Within HISS, intermetallic Pt4In (I4/m, #87) is found to have an electronic DOS in a window of about ±0.2 eV centered on the Fermi energy of 0.611 states/eV per atom.
Within r2SCAN, Sn4Ga2In2Sr5Ba (C2, #5) is found to have an electronic DOS in a window of about ±0.4 eV centered on the Fermi energy of 0.296 states/eV per atom and a mixing energy relative to Ba3InGaSn2 and Sr3InGaSn2 in the Imm2 structure of 8.535 meV/atom.
The (11-20) surface of Li4BaAs2 (R-3m) (11.1 Å film) was studied in rev-vdW-DF2 (remark: doubtful: it includes the strain energy of another functional's geometry), where its surface energy σ equals 0.83 J/m2.
Within r2SCAN, the neutral O_i defect in intermetallic Ta2CoAl3 (P6_3/mmc, #194) (36-atom cell, μ_i = μ_i(pure element)) is found to have an E_form of -1.59 eV.
The neutral V_Ga defect (next to 2 As and 2 Sb) in Ga4PAs2Sb (Amm2, #38) (supercell size: 32 atoms) was studied in HSE06, where its calculated energy gap between occupied and unoccupied states equals 0.000 eV.
Within AM05, the (010) face of Rb3LaCl6 (rubidium lanthanum chloride) (C2/m, #12) (16.0 Å thick layer) is found to have an electron affinity χ of 1.93 eV.
Within PET-OMAD-S (machine-learned potential), the neutral V_Al defect (site 1 of 2) in Ga3AlAs4 (gallium aluminum arsenide) (R3m, #160) (48-atom cell, μ_i = μ_i(pure element)) is found to have an E_form of 3.50 eV.
Within r2SCAN, a (101)-oriented K3OBr surface (P4/mbm, #127) (10.6 Å thick layer) is found to have a surface energy σ of 0.35 J/m2.
intermetallic Au3Ag2In2 (C2/m, #12) was studied in r2SCAN, where its electronic DOS in a window of about ±0.2 eV centered on the Fermi energy equals 0.296 states/eV per atom.
A slab cut parallel to the (110) plane of CdSiSb2 (~9 Å thick, indexed on the ordered crystal's axes, outermost Sb replaced by P) was studied in SG4, where its calculated smallest direct gap equals 0.557 eV.
Tl3AsSe2S (Cm, #8) was studied in PET-OMAD-S (machine-learned potential), where its polycrystalline transverse sound velocity equals 0.918 km s⁻¹ and its θ_D from the mean sound velocity equals 102.7 K.
The Pd_Ni defect in Ni4Ti3Ge2Si2 (C2/m, #12) (site fraction 1/12) was studied in PET-OMat-S (machine-learned potential), where its substitution energy E_sub equals 0.25 eV.
Within PBEsol, a (0001)-oriented intermetallic La3Y2 surface (R-3m, #166) (14.6 Å thick layer) is found to have an electronic DOS in a window of about ±0.2 eV centered on the Fermi energy of 1.403 states/eV per atom.
Within PBEsol, the Hf_Ti defect in intermetallic TiIr4Zn2Ga (P4/mmm, #123) (site fraction 1/4) is found to have an electronic DOS in a window of about ±0.4 eV centered on the Fermi energy of 0.205 states/eV per atom.
a (10-11)-oriented intermetallic CuGaSn surface (R-3m, #166) (11.0 Å thick layer) was studied in HISS, where its electronic DOS in a window of about ±0.2 eV centered on the Fermi energy equals 0.263 states/eV per atom.
The neutral H_i defect in Sc3Si5 (scandium silicide) (P31m, #157) (in the scandium-rich limit, using a cell of 24 atoms) was studied in MACE-MPA-0 (machine-learned potential), where its E_form equals 0.24 eV.